Relaxed structures from a DFT study of interstitial Si near the interface of Si4O5N2 on Si(001)

They can include metastable forms and reference structures, such as a clean host or a free molecule. Learned potentials proposed many of the starting structures, and made any amorphous part.

A periodic cell (H6N22O54Si155, charge -2), relaxed in r2SCAN:
237
Lattice="11.5491 0 0 0 11.5491 0 -0.5436 -0.5228 28.8671" pbc="T T T"
O 10.921 7.274 0.171
O 0.413 11.341 0.271
O 3.315 11.314 0.31
Si 10.32 11.419 0.499
Si 9.308 3.831 0.572
O 5.16 6.009 0.591
Si 4.953 11.236 0.645
Si 2.207 3.554 0.665
Si 4.576 7.517 0.655
Si 5.208 3.273 0.84
Si 9.476 7.439 1.016
Si 2.278 7.576 1.016
Si 1.856 11.343 1.11
Si 9.566 1.779 1.808
O 5.565 8.063 1.827
Si 5.48 5.225 2.044
Si 1.789 5.515 2.019
Si 9.555 9.58 1.952
Si 5.492 1.444 2.138
Si 1.84 1.817 2.224
Si 9.38 5.501 2.228
Si 5.537 9.649 2.296
Si 1.819 9.417 2.37
Si 7.589 1.72 3.255
Si 11.358 1.851 3.403
Si 7.393 5.598 3.416
Si 11.403 5.553 3.424
Si 7.623 9.646 3.386
Si 3.645 5.549 3.497
Si 11.339 9.452 3.508
Si 3.697 1.72 3.624
Si 3.686 9.556 3.735
Si 7.488 3.644 4.736
Si 7.501 7.602 4.702
Si 7.586 -0.067 4.811
Si 11.349 7.494 4.808
Si 11.361 11.444 4.78
Si 3.689 3.681 4.911
Si 11.374 3.695 4.853
Si 3.685 7.501 4.864
Si 3.638 11.443 5.042
Si 9.406 7.529 6.135
Si 9.474 -0.107 6.191
Si 1.737 3.683 6.234
Si 5.632 3.675 6.213
Si 9.411 3.698 6.157
Si 1.727 7.533 6.182
Si 5.63 7.546 6.163
Si 1.665 11.434 6.247
Si 5.654 11.428 6.207
Si 5.63 5.629 7.541
Si 9.415 5.626 7.531
Si 1.7 9.474 7.525
Si 5.596 9.473 7.513
Si 9.433 9.477 7.498
Si 1.716 1.781 7.608
Si 5.613 1.768 7.583
Si 9.444 1.796 7.564
Si 1.732 5.63 7.571
Si 3.67 1.756 8.918
Si 7.52 1.764 8.932
Si 3.684 5.645 8.912
Si 7.52 5.637 8.93
Si 11.345 5.641 8.922
Si 3.644 9.503 8.851
Si 7.507 9.481 8.866
Si 11.347 9.492 8.893
Si 11.353 1.785 8.952
Si 3.65 7.614 10.24
Si 3.643 -0.171 10.275
Si 7.474 -0.183 10.274
Si 11.352 -0.157 10.304
Si -0.186 3.707 10.289
Si 3.673 3.686 10.256
Si 7.498 3.694 10.264
Si -0.185 7.601 10.271
Si 7.502 7.593 10.255
Si 9.394 -0.204 11.618
Si 1.76 3.676 11.63
Si 5.58 3.715 11.63
Si 9.417 3.651 11.598
Si 1.75 7.593 11.643
Si 9.43 7.627 11.598
Si 5.567 7.693 11.594
Si 1.749 -0.162 11.674
Si 5.547 -0.137 11.653
Si 9.463 5.642 12.804
Si 5.522 5.736 12.844
Si 9.339 1.704 12.949
Si 1.784 5.624 12.939
Si 1.714 1.764 13.041
Si 5.511 1.785 13.01
Si 1.797 9.486 13.087
Si 9.438 9.491 13.078
Si 5.601 9.555 13.104
Si 7.508 5.809 14.03
Si -0.206 5.482 14.165
Si 11.248 1.582 14.274
Si 3.696 5.738 14.336
Si 7.434 1.762 14.37
Si -0.15 9.388 14.424
Si 3.625 1.888 14.456
Si 3.707 9.543 14.542
Si 7.542 9.645 14.518
Si 7.202 3.909 15.263
Si 10.944 3.534 15.443
Si -0.066 7.317 15.562
Si 7.553 7.565 15.594
Si -0.212 -0.245 15.805
Si 3.591 3.884 15.781
Si 3.683 -0.001 15.852
Si 3.769 7.563 15.885
Si 7.593 0.017 16.043
Si 8.964 3.868 16.658
Si 5.591 4.479 16.814
Si 9.517 7.066 16.764
Si 5.801 6.819 16.944
Si 1.691 0.279 17.03
Si 1.78 6.928 16.994
H 1.211 1.875 17.164
Si 5.561 -0.002 17.315
Si 2.023 4.514 17.424
N 9.313 5.398 17.396
Si 9.647 -0.05 17.47
Si 0.155 3.244 17.551
O 8.298 2.717 17.714
O 1.379 7.945 18.243
O 5.378 10.13 18.202
O 6.08 3.965 18.345
N 9.779 7.606 18.416
O 9.417 10.176 18.387
N 5.67 1.357 18.472
O 6.301 6.99 18.512
O 10.21 1.009 18.613
Si 6.927 2.601 18.592
O 2.712 3.933 18.853
Si 9.716 5.976 18.936
Si 1.9 0.019 19.366
Si 9.403 8.925 19.401
O 11.162 5.51 19.498
N 3.608 -0.082 19.636
O 3.446 8.69 19.598
Si 4.463 9.957 19.555
Si 1.83 8.437 19.705
Si 4.609 1.32 19.868
Si 7.158 7.038 19.884
Si 10.958 1.425 20.012
N 1.16 1.583 19.964
N 7.838 8.627 20.041
O 7.47 2.308 20.09
Si 2.115 3.122 20.145
N 8.501 5.891 20.123
N 1.233 10.059 20.071
O 1.375 7.162 20.703
O 10.391 9.122 20.732
O 7.665 -0.336 20.792
N 3.581 2.466 20.777
Si 0.478 5.751 20.843
O 5.465 9.717 20.805
O 10.219 2.588 20.887
H 6.167 6.804 20.937
O 10.736 0.124 20.973
O 1.371 4.353 21.029
Si 7.066 9.732 21.068
Si 7.157 1.156 21.212
Si -0.065 10.267 21.178
N 5.49 1.091 21.39
Si 9.035 5.643 21.729
N 10.766 5.889 22.048
H 3.13 0.326 22.194
Si 4.012 1.496 22.173
Si 9.326 2.691 22.252
O 8.654 4.159 22.253
O 8.107 1.628 22.431
O 8.116 6.688 22.565
O 7.339 9.269 22.617
O 0.558 10.348 22.694
Si 7.248 7.812 23.321
O 5.658 7.426 23.376
O 10.239 2.468 23.563
O 4.019 1.994 23.724
H 1.294 4.763 23.723
Si 10.97 6.161 23.733
O 10.802 7.743 24.093
Si 1.015 10.876 24.18
H 7.091 4.379 24.334
N 0.873 5.462 24.32
O 3.242 8.083 24.349
O 2.516 -0.082 24.422
O 9.664 5.526 24.479
O 0.062 0.541 24.643
Si 4.725 7.506 24.696
Si 10.504 1.671 24.938
N 7.85 7.742 24.927
Si 3.596 1.003 24.976
N 0.89 9.473 25.15
N 7.123 4.944 25.171
Si 8.397 6.079 25.327
O 4.616 6.017 25.374
Si 10.916 8.749 25.363
O 9.804 9.914 25.442
O 4.916 0.216 25.474
O 9.211 0.924 25.575
Si 2.213 8.494 25.559
N 5.395 8.609 25.832
O 11.012 2.775 25.99
Si 1.363 5.541 25.974
Si 7.077 8.822 26.044
N 7.29 10.544 26.035
O 3.041 1.93 26.178
Si 5.746 5.132 26.171
O 1.83 7.068 26.231
Si 8.914 11.023 26.241
O 2.492 4.458 26.393
Si 5.953 -0.105 26.692
O 10.891 7.909 26.739
O 2.981 9.377 26.662
N 5.11 3.662 26.797
Si 3.415 3.281 27.034
N 0.016 5.249 27.012
N 8.88 6.147 26.951
Si 4.471 9.086 27.188
O 6.503 1.286 27.316
Si -0.38 3.608 27.358
O 6.307 6.027 27.416
Si 10.469 6.5 27.437
O 7.47 8.371 27.559
O 9.244 11.037 27.829
Si 6.09 2.744 27.941
N 5.127 10.509 27.911
Si 7.638 6.785 27.96
O 0.748 2.828 28.195
O 4.377 7.857 28.211
O 9.904 3.588 28.327
O 7.451 3.443 28.46
H 1.218 7.302 28.527
N 3.205 2.99 28.743

A periodic cell (H6N22O54Si155, charge -1, net moment 1 μB), relaxed in r2SCAN:
237
Lattice="11.5491 0 0 0 11.5491 0 -0.5436 -0.5228 28.8671" pbc="T T T"
O 10.92 7.276 0.173
O 0.403 11.348 0.291
O 3.311 11.321 0.321
Si 10.308 11.422 0.497
Si 9.307 3.837 0.573
O 5.157 6.013 0.596
Si 4.951 11.237 0.642
Si 2.204 3.555 0.66
Si 4.574 7.521 0.659
Si 5.209 3.277 0.837
Si 9.474 7.439 1.01
Si 2.273 7.581 1.013
Si 1.851 11.348 1.116
Si 9.562 1.786 1.811
O 5.551 8.061 1.846
Si 5.475 5.229 2.046
Si 1.786 5.52 2.017
Si 9.55 9.579 1.95
Si 5.488 1.448 2.14
Si 1.836 1.823 2.228
Si 9.375 5.508 2.231
Si 5.528 9.651 2.299
Si 1.814 9.419 2.371
Si 7.584 1.721 3.262
Si 11.352 1.858 3.407
Si 7.389 5.602 3.419
Si 11.4 5.555 3.425
Si 7.616 9.65 3.385
Si 3.64 5.552 3.498
Si 11.333 9.456 3.506
Si 3.693 1.723 3.626
Si 3.678 9.561 3.739
Si 7.489 3.647 4.736
Si 7.493 7.607 4.699
Si 7.579 -0.066 4.812
Si 11.345 7.498 4.804
Si 11.354 11.448 4.777
Si 3.688 3.683 4.912
Si 11.371 3.701 4.857
Si 3.681 7.504 4.862
Si 3.63 11.448 5.044
Si 9.4 7.533 6.131
Si 1.657 -0.11 6.247
Si 9.469 -0.103 6.189
Si 1.735 3.684 6.235
Si 5.631 3.673 6.211
Si 9.407 3.703 6.16
Si 1.722 7.534 6.178
Si 5.624 7.549 6.162
Si 5.647 11.43 6.206
Si 5.632 5.63 7.541
Si 9.407 5.633 7.534
Si 1.694 9.477 7.522
Si 5.591 9.477 7.512
Si 9.429 9.48 7.499
Si 1.711 1.783 7.609
Si 5.611 1.767 7.584
Si 9.441 1.797 7.567
Si 1.73 5.633 7.572
Si 3.638 9.505 8.846
Si 3.668 1.757 8.917
Si 7.518 1.765 8.935
Si 3.683 5.644 8.909
Si 7.515 5.639 8.936
Si 11.341 5.643 8.921
Si 7.5 9.484 8.865
Si 11.344 9.491 8.891
Si 11.351 1.786 8.954
Si 3.65 7.617 10.234
Si 3.641 -0.169 10.272
Si 7.472 -0.181 10.274
Si 11.352 -0.158 10.301
Si -0.19 3.708 10.286
Si 3.672 3.686 10.252
Si 7.497 3.694 10.265
Si -0.187 7.601 10.268
Si 7.499 7.599 10.256
Si 9.394 -0.206 11.618
Si 1.759 3.677 11.625
Si 5.577 3.714 11.63
Si 9.416 3.651 11.598
Si 1.749 7.592 11.639
Si 9.429 7.627 11.596
Si 5.561 7.695 11.597
Si 1.748 -0.163 11.674
Si 5.542 -0.137 11.655
Si 9.463 5.643 12.801
Si 5.523 5.735 12.843
Si 9.341 1.703 12.948
Si 1.786 5.622 12.934
Si 1.712 1.766 13.038
Si 5.512 1.787 13.015
Si 1.798 9.483 13.086
Si 9.44 9.489 13.078
Si 5.601 9.557 13.11
Si 7.51 5.809 14.025
Si -0.205 5.483 14.157
Si 11.248 1.582 14.273
Si 3.696 5.736 14.331
Si 7.437 1.757 14.369
Si -0.149 9.385 14.421
Si 3.62 1.888 14.454
Si 3.705 9.54 14.542
Si 7.545 9.642 14.517
Si 7.205 3.907 15.255
Si 10.945 3.537 15.435
Si -0.063 7.313 15.559
Si 7.56 7.561 15.592
Si -0.211 -0.246 15.803
Si 3.595 3.886 15.778
Si 3.685 -0.003 15.851
Si 3.773 7.558 15.882
Si 7.596 0.015 16.046
Si 8.964 3.866 16.653
Si 5.598 4.476 16.81
Si 9.524 7.06 16.768
Si 5.806 6.82 16.944
Si 1.692 0.261 17.039
Si 1.782 6.929 16.997
H 1.258 1.852 17.151
Si 5.561 -0.002 17.318
Si 2.032 4.513 17.427
N 9.325 5.391 17.394
Si 9.651 -0.054 17.476
Si 0.169 3.234 17.538
O 8.299 2.713 17.703
O 1.383 7.952 18.237
O 5.375 10.127 18.194
O 6.086 3.964 18.338
N 9.787 7.599 18.415
O 9.425 10.168 18.382
N 5.671 1.357 18.468
O 6.306 6.986 18.508
O 10.217 1.009 18.611
Si 6.932 2.599 18.591
O 2.714 3.93 18.854
Si 9.721 5.97 18.939
Si 1.904 0.013 19.378
Si 9.409 8.919 19.403
O 11.167 5.497 19.495
N 3.613 -0.083 19.634
O 3.45 8.687 19.592
Si 4.467 9.954 19.553
Si 1.834 8.434 19.706
Si 4.613 1.319 19.871
Si 7.161 7.035 19.885
Si 10.961 1.417 20.017
N 1.163 1.579 19.963
N 7.841 8.624 20.037
O 7.478 2.304 20.085
Si 2.12 3.119 20.15
N 8.504 5.887 20.121
N 1.237 10.055 20.076
O 1.378 7.156 20.695
O 10.397 9.115 20.731
O 7.67 -0.338 20.785
N 3.585 2.462 20.778
Si 0.48 5.745 20.843
O 5.471 9.715 20.799
O 10.224 2.584 20.885
H 6.166 6.801 20.933
O 10.735 0.115 20.971
O 1.374 4.349 21.029
Si 7.072 9.73 21.066
Si 7.164 1.153 21.21
Si -0.062 10.261 21.183
N 5.496 1.091 21.388
Si 9.037 5.641 21.73
N 10.768 5.89 22.046
H 3.141 0.321 22.195
Si 4.02 1.493 22.176
Si 9.331 2.69 22.252
O 8.657 4.157 22.25
O 8.114 1.625 22.428
O 8.114 6.686 22.562
O 7.343 9.268 22.613
O 0.559 10.348 22.698
Si 7.249 7.812 23.321
O 5.658 7.43 23.376
O 10.244 2.469 23.562
O 4.023 1.993 23.726
H 1.288 4.755 23.73
Si 10.972 6.163 23.732
O 10.804 7.745 24.092
Si 1.016 10.877 24.183
H 7.087 4.379 24.334
N 0.875 5.464 24.321
O 2.517 -0.08 24.423
O 3.241 8.086 24.352
O 9.665 5.527 24.477
O 0.061 0.541 24.646
Si 4.724 7.508 24.696
Si 10.503 1.671 24.938
N 7.851 7.741 24.927
Si 3.596 1.004 24.977
N 7.123 4.942 25.173
N 0.891 9.474 25.154
Si 8.398 6.078 25.325
O 4.615 6.019 25.374
Si 10.917 8.75 25.363
O 9.803 9.914 25.445
O 4.915 0.217 25.478
O 9.208 0.925 25.572
Si 2.212 8.495 25.562
N 5.396 8.609 25.835
O 11.004 2.774 25.995
Si 1.364 5.543 25.974
Si 7.078 8.823 26.043
N 7.289 10.545 26.038
O 3.041 1.93 26.18
Si 5.745 5.134 26.169
O 1.83 7.069 26.236
Si 8.913 11.025 26.238
O 2.492 4.46 26.397
Si 5.953 -0.103 26.693
O 10.889 7.909 26.74
O 2.98 9.375 26.67
N 5.109 3.663 26.799
Si 3.414 3.282 27.032
N 0.017 5.25 27.015
N 8.88 6.144 26.952
Si 4.473 9.087 27.189
O 6.502 1.286 27.324
Si -0.382 3.61 27.358
O 6.304 6.025 27.419
Si 10.468 6.501 27.436
O 7.471 8.371 27.56
O 9.24 11.044 27.829
Si 6.091 2.747 27.937
N 5.126 10.512 27.914
Si 7.636 6.784 27.956
O 0.745 2.825 28.195
O 4.385 7.865 28.224
O 9.912 3.595 28.342
O 7.45 3.445 28.465
H 1.214 7.306 28.525
N 3.204 2.993 28.746

A periodic cell (H6N22O54Si155), relaxed in r2SCAN:
237
Lattice="11.5491 0 0 0 11.5491 0 -0.5436 -0.5228 28.8671" pbc="T T T"
O 10.906 7.314 0.156
O 0.395 11.347 0.298
O 3.3 11.319 0.324
Si 10.3 11.41 0.499
Si 9.291 3.845 0.572
O 5.15 6.028 0.589
Si 4.568 7.538 0.648
Si 4.943 11.253 0.624
Si 2.189 3.566 0.662
Si 5.196 3.293 0.831
Si 9.464 7.451 1.003
Si 2.271 7.586 1.016
Si 1.844 11.35 1.12
Si 9.564 1.786 1.805
O 5.569 8.078 1.816
Si 5.476 5.244 2.036
Si 1.791 5.528 2.028
Si 9.554 9.578 1.964
Si 5.489 1.459 2.129
Si 1.839 1.826 2.231
Si 9.378 5.518 2.227
Si 5.54 9.664 2.28
Si 1.821 9.421 2.379
Si 7.589 1.717 3.257
Si 11.356 1.854 3.408
Si 7.394 5.606 3.416
Si 11.404 5.556 3.428
Si 7.62 9.651 3.389
Si 3.655 5.56 3.504
Si 11.343 9.45 3.514
Si 3.702 1.721 3.626
Si 3.697 9.561 3.735
Si 7.507 3.646 4.727
Si 7.51 7.608 4.702
Si 7.594 -0.067 4.816
Si 11.365 7.494 4.811
Si 11.374 11.444 4.78
Si 3.711 3.683 4.91
Si 11.387 3.698 4.855
Si 3.711 7.51 4.874
Si 3.655 11.443 5.048
Si 9.419 7.527 6.134
Si 9.491 -0.11 6.188
Si 1.757 3.678 6.229
Si 5.659 3.665 6.209
Si 9.426 3.696 6.157
Si 1.748 7.528 6.183
Si 5.659 7.549 6.18
Si 5.672 11.421 6.219
Si 1.682 11.429 6.25
Si 5.671 5.618 7.545
Si 9.436 5.623 7.536
Si 1.731 9.467 7.532
Si 5.647 9.473 7.546
Si 9.467 9.474 7.502
Si 1.741 1.777 7.606
Si 5.647 1.762 7.591
Si 9.473 1.79 7.565
Si 1.76 5.621 7.573
Si 3.699 1.749 8.912
Si 7.561 1.756 8.941
Si 3.72 5.623 8.902
Si 7.555 5.621 8.946
Si 11.37 5.625 8.922
Si 3.681 9.477 8.859
Si 7.57 9.485 8.908
Si 11.378 9.478 8.898
Si -0.165 1.777 8.953
Si 3.691 7.577 10.247
Si -0.144 -0.167 10.302
Si 3.701 -0.183 10.257
Si 7.568 -0.162 10.318
Si -0.153 3.69 10.293
Si 3.71 3.674 10.252
Si 7.551 3.676 10.279
Si -0.153 7.581 10.267
Si 7.564 7.575 10.274
Si 5.603 -0.159 11.641
Si 9.465 3.641 11.628
Si 1.799 3.654 11.626
Si 5.622 3.683 11.623
Si 1.773 7.537 11.64
Si 5.619 7.649 11.6
Si 9.489 7.594 11.633
Si 1.81 -0.202 11.651
Si 9.501 -0.152 11.692
Si 5.587 5.69 12.849
Si 9.518 5.606 12.863
Si 1.815 1.721 13.005
Si 5.611 1.753 13.003
Si 1.769 5.576 12.967
Si 9.495 1.764 13.08
Si 1.828 9.439 13.057
Si 5.63 9.526 13.082
Si 9.467 9.488 13.073
Si 7.56 5.763 14.068
Si -0.185 5.4 14.29
Si 3.726 5.696 14.282
Si -0.078 1.665 14.403
Si 7.513 1.74 14.39
Si 3.722 1.799 14.415
Si -0.124 9.36 14.38
Si 3.733 9.463 14.505
Si 7.55 9.645 14.491
Si 7.454 3.855 15.336
Si -0.114 7.324 15.562
Si 7.522 7.58 15.562
Si 3.792 3.819 15.674
Si 3.721 -0.108 15.812
Si 0.189 3.546 15.799
Si -0.159 11.256 15.767
Si 3.758 7.492 15.857
Si 7.549 -0.005 16.05
Si 5.703 4.474 16.777
Si 9.447 7.108 16.76
Si 5.798 6.821 16.938
Si 1.738 6.878 16.938
Si 1.735 0.128 17.041
Si 2.018 4.404 17.041
H 1.689 1.629 17.055
Si 8.9 3.79 17.068
Si 9.618 -0.099 17.34
Si 5.505 -0.058 17.368
N 9.219 5.474 17.426
O 7.903 2.577 17.778
Si 10.789 2.977 17.908
O 5.297 10.086 18.25
O 10.257 1.183 18.336
O 1.389 7.79 18.264
O 5.848 3.981 18.376
N 9.727 7.699 18.393
N 5.469 1.296 18.523
O 2.214 3.703 18.532
O 6.276 7.002 18.502
O 9.437 10.306 18.468
Si 6.612 2.588 18.715
Si 9.674 6.077 18.948
Si 1.81 -0.107 19.387
O 11.127 5.567 19.441
Si 9.339 8.988 19.413
O 3.399 8.607 19.626
Si 4.39 9.889 19.613
N 3.491 -0.187 19.717
Si 1.788 8.338 19.728
Si 4.437 1.233 19.914
N 1.076 1.469 19.947
Si 7.113 7.099 19.89
Si 10.891 1.446 19.975
Si 1.944 3.042 19.997
N 7.758 8.711 20.009
N 8.467 5.967 20.131
N 1.145 9.943 20.065
O 7.15 2.402 20.227
N 3.456 2.506 20.646
O 10.592 0.026 20.701
O 1.342 7.095 20.742
O 7.494 -0.256 20.836
Si 0.42 5.705 20.82
O 10.296 9.075 20.772
O 10.05 2.459 20.935
O 1.286 4.287 20.909
H 6.12 6.863 20.938
O 5.389 9.678 20.861
Si 6.992 9.771 21.096
Si -0.161 10.241 21.144
Si 6.929 1.2 21.323
N 5.258 1.053 21.474
Si 8.984 5.65 21.734
N 10.722 5.842 22.033
H 2.749 0.586 22.172
Si 3.788 1.617 22.162
O 8.57 4.167 22.231
Si 9.175 2.672 22.301
O 7.907 1.672 22.521
O 8.087 6.708 22.57
O 7.324 9.289 22.622
O 0.436 10.485 22.649
Si 7.222 7.832 23.329
O 5.633 7.445 23.367
O 10.116 2.459 23.588
O 3.882 2.082 23.719
Si 10.936 6.151 23.719
H 1.214 4.697 23.753
O 10.771 7.74 24.055
Si 0.959 10.925 24.155
H 7.054 4.392 24.334
N 0.842 5.458 24.308
O 3.215 8.103 24.318
O 2.474 -0.058 24.401
O 9.626 5.53 24.468
O 0.028 0.588 24.665
Si 4.692 7.522 24.682
N 7.819 7.756 24.934
Si 3.537 1.043 24.965
Si 10.448 1.693 24.968
N 0.85 9.489 25.077
N 7.091 4.957 25.172
Si 8.366 6.09 25.325
Si 10.879 8.761 25.318
O 4.883 0.273 25.435
O 4.584 6.036 25.367
O 9.769 9.93 25.412
Si 2.175 8.521 25.514
O 9.177 0.937 25.628
N 5.355 8.626 25.823
O 10.965 2.816 25.994
Si 1.337 5.561 25.961
Si 7.036 8.836 26.046
N 7.252 10.557 26.028
O 2.999 1.942 26.196
Si 5.713 5.153 26.166
O 1.79 7.095 26.192
Si 8.881 11.018 26.244
O 2.465 4.481 26.396
O 2.931 9.399 26.632
Si 5.912 -0.076 26.658
O 10.861 7.93 26.702
N 5.08 3.68 26.795
N 8.855 6.163 26.949
Si 3.386 3.3 27.033
N -0.002 5.277 27.012
Si 4.42 9.112 27.165
O 6.471 1.302 27.304
Si -0.402 3.641 27.362
O 6.277 6.042 27.416
Si 10.446 6.53 27.42
O 7.431 8.387 27.564
O 9.22 10.991 27.834
Si 6.07 2.761 27.926
N 5.081 10.54 27.88
Si 7.61 6.8 27.953
O 0.722 2.85 28.201
O 4.332 7.895 28.208
O 9.894 3.628 28.349
O 7.433 3.445 28.466
H 1.211 7.305 28.526
N 3.185 3.008 28.748

A periodic cell (H6N22O54Si155, charge +1, net moment 1 μB), relaxed in r2SCAN:
237
Lattice="11.5491 0 0 0 11.5491 0 -0.5436 -0.5228 28.8671" pbc="T T T"
O 10.908 7.278 0.179
O 0.39 11.345 0.298
O 3.301 11.319 0.328
Si 10.296 11.422 0.492
Si 9.293 3.839 0.577
O 5.15 6.009 0.599
Si 4.939 11.233 0.645
Si 2.189 3.55 0.661
Si 4.564 7.516 0.661
Si 5.196 3.273 0.838
Si 9.46 7.437 1.011
Si 2.261 7.576 1.01
Si 1.839 11.344 1.118
Si 9.549 1.784 1.811
O 5.532 8.053 1.859
Si 9.535 9.578 1.946
Si 5.464 5.224 2.045
Si 1.771 5.516 2.016
Si 5.475 1.444 2.143
Si 1.822 1.819 2.231
Si 9.362 5.508 2.236
Si 5.513 9.646 2.301
Si 1.801 9.412 2.37
Si 7.572 1.715 3.261
Si 11.337 1.855 3.408
Si 7.375 5.598 3.421
Si 11.387 5.552 3.426
Si 7.603 9.646 3.382
Si 3.626 5.547 3.495
Si 11.319 9.451 3.501
Si 3.679 1.717 3.627
Si 3.662 9.555 3.74
Si 7.477 3.642 4.732
Si 7.478 7.606 4.696
Si 7.564 -0.073 4.81
Si 11.33 7.495 4.801
Si 11.341 11.443 4.773
Si 3.675 3.678 4.909
Si 11.358 3.698 4.857
Si 3.667 7.497 4.858
Si 3.614 11.442 5.043
Si 9.383 7.529 6.125
Si 9.456 -0.11 6.183
Si 1.723 3.678 6.232
Si 5.619 3.665 6.205
Si 9.392 3.698 6.159
Si 1.708 7.527 6.173
Si 5.608 7.542 6.158
Si 1.641 11.433 6.243
Si 5.633 11.421 6.202
Si 5.619 5.622 7.535
Si 9.39 5.63 7.532
Si 1.679 9.47 7.515
Si 5.572 9.467 7.51
Si 9.414 9.475 7.495
Si 1.699 1.776 7.604
Si 5.599 1.758 7.577
Si 9.428 1.79 7.561
Si 1.717 5.627 7.567
Si 3.618 9.495 8.845
Si 3.657 1.749 8.908
Si 7.505 1.754 8.929
Si 11.338 1.776 8.946
Si 3.672 5.635 8.901
Si 7.498 5.632 8.935
Si 11.326 5.635 8.912
Si 7.482 9.473 8.859
Si 11.331 9.48 8.883
Si 3.663 3.677 10.241
Si 3.635 7.605 10.231
Si 3.629 -0.175 10.265
Si 11.339 -0.17 10.289
Si 7.482 3.683 10.258
Si 11.345 3.698 10.273
Si 7.484 7.592 10.255
Si 11.349 7.59 10.26
Si 7.452 11.357 10.264
Si 9.403 3.634 11.586
Si 1.746 3.664 11.606
Si 5.564 3.707 11.625
Si 1.73 7.571 11.636
Si 9.419 7.613 11.591
Si 5.545 7.691 11.6
Si 9.378 11.314 11.596
Si 1.734 -0.178 11.662
Si 5.524 -0.144 11.656
Si 9.442 5.624 12.791
Si 5.512 5.729 12.835
Si 9.306 1.673 12.917
Si 1.769 5.593 12.932
Si 1.696 1.758 13.02
Si 5.503 1.783 13.017
Si 1.79 9.468 13.073
Si 9.428 9.471 13.073
Si 5.603 9.555 13.116
Si 7.496 5.811 14.021
Si 11.221 1.524 14.226
Si -0.226 5.471 14.154
Si 3.683 5.739 14.321
Si 7.428 1.734 14.374
Si 3.6 1.876 14.442
Si -0.153 9.355 14.401
Si 3.695 9.527 14.528
Si 7.549 9.638 14.527
Si 7.195 3.895 15.234
Si 10.837 3.48 15.368
Si -0.075 7.293 15.563
Si 7.566 7.555 15.596
Si -0.234 -0.277 15.789
Si 3.715 -0.014 15.836
Si 3.631 3.882 15.76
Si 3.786 7.555 15.877
Si 7.603 0.011 16.068
Si 8.905 3.88 16.683
Si 5.62 4.487 16.828
Si 9.526 7.054 16.786
Si 1.696 0.164 17.022
H 1.472 1.788 17.049
Si 5.817 6.833 16.959
Si 1.786 6.983 16.997
Si 0.476 3.166 17.226
Si 5.569 0.002 17.34
N 9.349 5.378 17.407
Si 9.671 -0.032 17.495
Si 2.19 4.601 17.492
O 8.292 2.726 17.735
O 1.382 8.011 18.219
O 5.36 10.128 18.194
O 6.084 3.97 18.351
N 9.805 7.603 18.424
O 9.491 10.216 18.443
O 10.298 1.109 18.545
N 5.661 1.364 18.482
O 6.319 6.989 18.514
Si 6.92 2.6 18.622
O 2.749 3.975 18.92
Si 9.734 5.969 18.958
Si 1.903 0.023 19.4
Si 9.425 8.926 19.422
O 11.179 5.44 19.483
N 3.607 -0.077 19.633
O 3.445 8.69 19.594
Si 4.465 9.954 19.565
Si 1.83 8.447 19.713
Si 4.616 1.315 19.901
N 1.155 1.623 19.913
Si 7.171 7.044 19.9
Si 10.96 1.416 20.029
N 7.849 8.638 20.027
O 7.473 2.304 20.105
N 8.511 5.893 20.125
N 1.234 10.07 20.081
Si 2.141 3.135 20.203
O 1.364 7.15 20.66
O 10.413 9.098 20.749
O 7.674 -0.334 20.782
N 3.588 2.452 20.809
O 5.476 9.72 20.797
O 10.722 0.1 20.929
O 10.225 2.588 20.875
Si 0.469 5.74 20.853
H 6.164 6.816 20.935
O 1.369 4.347 21.053
Si 7.079 9.734 21.075
Si 7.17 1.148 21.234
Si -0.063 10.256 21.202
N 5.5 1.081 21.405
Si 9.031 5.647 21.746
N 10.763 5.897 22.043
H 3.15 0.307 22.205
Si 4.029 1.48 22.213
O 8.655 4.154 22.24
Si 9.339 2.696 22.263
O 8.131 1.62 22.437
O 8.099 6.698 22.548
O 7.349 9.27 22.613
O 0.556 10.382 22.7
Si 7.241 7.816 23.333
O 5.65 7.442 23.374
O 10.267 2.47 23.553
O 4.026 1.99 23.747
Si 10.967 6.168 23.743
H 1.217 4.688 23.771
O 10.805 7.749 24.093
Si 1.013 10.887 24.206
H 7.079 4.369 24.341
N 0.866 5.461 24.323
O 2.515 -0.076 24.426
O 3.235 8.092 24.351
O 9.645 5.531 24.456
O 0.062 0.552 24.663
Si 4.716 7.51 24.699
Si 10.499 1.678 24.947
N 7.847 7.741 24.931
Si 3.591 1 25.004
N 7.112 4.942 25.173
N 0.884 9.477 25.154
Si 8.387 6.074 25.33
O 4.606 6.018 25.369
Si 10.909 8.755 25.369
O 9.798 9.922 25.437
O 4.91 0.214 25.492
O 9.197 0.93 25.559
Si 2.208 8.498 25.563
N 5.39 8.606 25.84
O 10.984 2.792 25.995
Si 1.354 5.544 25.981
N 7.283 10.544 26.042
Si 7.072 8.822 26.051
O 3.027 1.929 26.195
Si 5.733 5.133 26.17
O 1.815 7.072 26.229
Si 8.906 11.03 26.233
O 2.48 4.459 26.401
Si 5.951 -0.105 26.706
O 10.876 7.913 26.743
O 2.973 9.374 26.674
N 5.097 3.662 26.803
Si 3.403 3.285 27.04
N 0.01 5.254 27.024
N 8.874 6.14 26.953
Si 4.466 9.085 27.193
O 6.499 1.285 27.333
Si -0.394 3.616 27.366
O 6.293 6.026 27.417
Si 10.459 6.504 27.442
O 7.468 8.369 27.566
O 9.238 -0.495 27.824
Si 6.081 2.747 27.94
N 5.121 10.508 27.923
Si 7.626 6.779 27.956
O 0.73 2.82 28.197
O 4.377 7.865 28.231
O 9.901 3.6 28.353
O 7.435 3.45 28.475
H 1.201 7.302 28.523
N 3.19 2.993 28.754
